| Formula | Space group | Case | Functional | Result |
|---|---|---|---|---|
| clinopyroxene NaMnGe2O6 | - | - | PBEsol | E_form -1.7 eV per atom |
| ScZrPt | Fddd, no. 70 | without spin polarization | PBE | cell volume per atom 21 A^3/atom |
| RbSb2O5F | Cm, no. 8 | - | r²SCAN+rVV10 | net magnetic moment μ 0.0 μ_B/atom |
| S2O2Cl5 | R3 | - | r²SCAN+D4 | density ρ 2.07 g/cm3; energy above the lowest-energy combination of other phases 144 meV/atom |
| BaCrSe3 | P63/mmc, no. 194 | - | r²SCAN+rVV10 | calculated E_gap 0.0 eV |
| La4PdO7 | C2/m, no. 12 | - | r2SCAN | bulk modulus B_0 126 GPa |
| RbVNiAs2 | P4/nmm, no. 129 | - | r2SCAN | calculated E_gap 0.0 eV |
| Ca2C3 | Cmce, no. 64 | - | r2SCAN | E_form -0.3 eV per atom |